Within r2SCAN + Boltzmann transport, hcp Ru(10-11) with one adsorbed F atom per cell (cut with its top layer 0.34 Å above the next, 105 Å² surface cell) (remark: this method missed its lab check) is found to have a diffusivity of surface scattering, 1 - p (0 if perfectly specular) of 0.616, a current-direction-averaged slope of film resistivity versus inverse thickness per surface, thick-film limit of 5.55 μΩ cm nm, an excess resistivity × film thickness per surface, thick-film limit, for current flow along [1-210] of 5.11 μΩ cm nm, an excess resistivity × film thickness per surface, thick-film limit, for current flow along [10-1-2] of 5.99 μΩ cm nm, a diffuse scattering cross section per defect of 9.8 Å² and an increase in ρt over the clean surface, normalized to 1 defect per nm² of 0.89 μΩ cm nm.